Calculated properties

compound  symmetry  case  functional  conduction band minimum below the vacuum level [eV]
tetragonal IrRuBaGe2  I-4m2, #119  (100)-oriented surface, 8.5 Å thick film  HSE06  3.68